{"formula": "amorphous In-Ga-Zn-O (In:Ga:Zn = 1:2:1)", "case": "O atom (bonded to 2 Ga and 1 Zn; to 2 Ga and 2 Zn without the defect; 2.85 Å from the defect) at interstitial H (charge -1; as a hydroxyl; nearest metals Zn at 2.3 Å, Zn at 2.4 Å, Ga at 2.6 Å, Zn at 2.8 Å and Ga at 3.1 Å)", "xc": "LAK on r²SCAN geometries", "remark": "such values missed their lab check; a learned potential made the glass; metals trap two of the electrons, and in HSE06 such forms are almost never as stable as charge +1", "C_Q(¹⁷O) [MHz]": 4.96}
{"formula": "amorphous In-Ga oxide (In:Ga = 1:2)", "case": "O atom (neighbours Ga at 1.83 Å (which has 4 O), Ga at 1.84 Å (4 O), In at 2.18 Å (2 O); 3.45 Å from the defect) at an O vacancy holding one H (charge -1; as H on metal; the missing O was bonded to 2 In and 1 Ga; nearest metals Ga at 1.6 Å, In at 2.4 Å, In at 2.5 Å, Ga at 3.2 Å and Ga at 3.4 Å)", "xc": "DFT-r2SCAN", "remark": "such values missed their lab check; a learned potential made the glass; metals trap two of the electrons, and in HSE06 such forms are almost never as stable as charge +1; includes a lasting rearrangement of the glass", "C_Q(¹⁷O) [MHz]": 5.57, "electric-field-gradient (EFG) asymmetry η": 0.47}
{"formula": "amorphous Ga₂O₃", "case": "O atom (bonded to 3 Ga; 2.64 Å from the defect) at an O vacancy holding one H (charge +1; as H on metal; the missing O was bonded to 3 Ga; nearest metals Ga at 1.9 Å, Ga at 2.0 Å, Ga at 2.4 Å, Ga at 2.8 Å and Ga at 3.6 Å)", "xc": "DFT-r2SCAN", "remark": "such values missed their lab check; a learned potential made the glass", "C_Q(¹⁷O) [MHz]": 5.88, "electric-field-gradient (EFG) asymmetry η": 0.34}
{"formula": "amorphous In-Ga-Zn oxide (In:Ga:Zn = 2:3:1)", "case": "O atom (bonded to 2 In and 1 Ga at 1.82 to 2.13 Å), defect-free, quenched sample 6", "xc": "LAK on r²SCAN geometries", "remark": "such values missed their lab check; a learned potential made the glass", "C_Q(¹⁷O) [MHz]": 4.00}
{"formula": "amorphous In-Ga-Zn oxide (In:Ga:Zn = 2:1:3)", "case": "O atom (bonded to 2 In, 1 Ga and 1 Zn; to 1 In, 1 Ga and 1 Zn without the defect; 2.90 Å from the defect) at interstitial H (charge -1; as H on metal; nearest metals Ga at 1.6 Å, Zn at 1.9 Å, Zn at 3.1 Å, In at 3.2 Å and In at 3.3 Å)", "xc": "DFT-r2SCAN", "remark": "such values missed their lab check; a learned potential made the glass; usually not the lowest form at this charge; includes a lasting rearrangement of the glass", "C_Q(¹⁷O) [MHz]": 2.00, "electric-field-gradient (EFG) asymmetry η": 0.51}
{"formula": "amorphous gallium-zinc oxide (2:1 Ga:Zn)", "case": "O atom (bonded to 2 Ga and 1 Zn; 3.97 Å from the defect) at an O vacancy holding one H (charge -1; as H on metal; the missing O was bonded to 2 Ga and 1 Zn; nearest metals Ga at 1.7 Å, Zn at 2.0 Å, Ga at 2.5 Å, Zn at 3.0 Å and Ga at 3.1 Å)", "xc": "DFT-r2SCAN", "remark": "such values missed their lab check; a learned potential made the glass; metals trap two of the electrons", "C_Q(¹⁷O) [MHz]": 6.23, "electric-field-gradient (EFG) asymmetry η": 0.27}
{"formula": "amorphous In-Ga-Zn-O (In:Ga:Zn = 1:4:1)", "case": "O atom (bonded to 1 In and 2 Ga at 1.80 to 2.31 Å), quenched structure 6, no defects", "xc": "r²SCAN with semicore states", "remark": "such values missed their lab check; a learned potential made the glass; the sign means little, as η is near 1", "C_Q(¹⁷O) [MHz]": -5.29}
{"formula": "amorphous gallium-zinc oxide (1:1 Ga:Zn)", "case": "O atom (bonded to 2 Ga and 2 Zn; 3.59 Å from the defect) at an O vacancy holding one H (charge -1; as H on metal; the missing O was bonded to 2 Ga and 1 Zn; nearest metals Zn at 1.7 Å, Ga at 1.9 Å, Zn at 2.5 Å, Zn at 3.0 Å and Ga at 3.1 Å)", "xc": "DFT-r2SCAN", "remark": "such values missed their lab check; a learned potential made the glass; metals trap two of the electrons; includes a lasting rearrangement of the glass", "C_Q(¹⁷O) [MHz]": 2.70, "electric-field-gradient (EFG) asymmetry η": 0.40}
{"formula": "amorphous In-Zn oxide (In:Zn = 1:2)", "case": "O atom (bonded to 1 In and 3 Zn; 3.04 Å from the defect) at an O vacancy (charge +2; the missing O was bonded to 1 In and 3 Zn; nearest metals Zn at 1.6 Å, Zn at 2.2 Å, Zn at 2.2 Å, In at 3.2 Å and In at 3.3 Å)", "xc": "LAK on r²SCAN geometries", "remark": "such values missed their lab check; a learned potential made the glass; includes a lasting rearrangement of the glass", "C_Q(¹⁷O) [MHz]": -3.50}
{"formula": "amorphous Ga-Zn oxide (Ga:Zn = 5:1)", "case": "O atom (bonded to 3 Ga at 1.82 to 1.99 Å), defect-free, quenched sample 4", "xc": "LAK on r²SCAN geometries", "remark": "such values missed their lab check; a learned potential made the glass", "C_Q(¹⁷O) [MHz]": 4.40}
{"formula": "amorphous In-Ga oxide (In:Ga = 2:1)", "case": "O atom (bonded to 2 In and 2 Ga; 3.49 Å from the defect) at an O vacancy holding one H (charge +1; as H on metal; the missing O was bonded to 1 In and 2 Ga; nearest metals Ga at 1.8 Å, Ga at 2.0 Å, In at 2.6 Å, In at 3.3 Å and In at 3.3 Å)", "xc": "DFT-r2SCAN", "remark": "such values missed their lab check; a learned potential made the glass", "C_Q(¹⁷O) [MHz]": 2.12, "electric-field-gradient (EFG) asymmetry η": 0.64}
{"formula": "amorphous In-Ga oxide (In:Ga = 1:5)", "case": "O atom (bonded to 3 Ga; 3.29 Å from the defect) at an O vacancy holding one H (charge +1; as H on metal; the missing O was bonded to 1 In and 2 Ga; nearest metals Ga at 1.8 Å, In at 2.3 Å, Ga at 3.0 Å, Ga at 3.6 Å and Ga at 3.7 Å)", "xc": "LAK on r²SCAN geometries", "remark": "such values missed their lab check; a learned potential made the glass; includes a lasting rearrangement of the glass", "C_Q(¹⁷O) [MHz]": 5.26}
{"formula": "amorphous indium-gallium oxide (1:1 In:Ga)", "case": "O atom (bonded to 2 In and 1 Ga at 1.82 to 2.12 Å), quenched structure 5, no defects", "xc": "LAK on r²SCAN geometries", "remark": "such values missed their lab check; a learned potential made the glass", "C_Q(¹⁷O) [MHz]": 4.05}
{"formula": "amorphous In-Ga-Zn-O (In:Ga:Zn = 3:1:1)", "case": "O atom (bonded to 4 In at 2.07 to 2.28 Å), quenched structure 8, no defects", "xc": "LAK on r²SCAN geometries", "remark": "such values missed their lab check; a learned potential made the glass", "C_Q(¹⁷O) [MHz]": -2.58}
{"formula": "amorphous In-Ga oxide (In:Ga = 3:1)", "case": "O atom (bonded to 3 In and 1 Ga; 2.88 Å from the defect) at an O vacancy holding two H (charge +2; as one H on metal and a hydroxyl; the missing O was bonded to 2 In and 2 Ga; nearest metals Ga at 1.8 Å, In at 2.4 Å, Ga at 2.4 Å, In at 2.4 Å and Ga at 3.4 Å)", "xc": "HSE06 on r²SCAN geometries", "remark": "such values missed their lab check; a learned potential made the glass; the sign means little, as η is near 1", "C_Q(¹⁷O) [MHz]": 2.31}
{"formula": "amorphous indium-zinc oxide (2:1 In:Zn)", "case": "O atom (bonded to 3 In and 1 Zn at 1.89 to 2.27 Å), quenched structure 7, no defects", "xc": "LAK on r²SCAN geometries", "remark": "such values missed their lab check; a learned potential made the glass", "C_Q(¹⁷O) [MHz]": -2.00}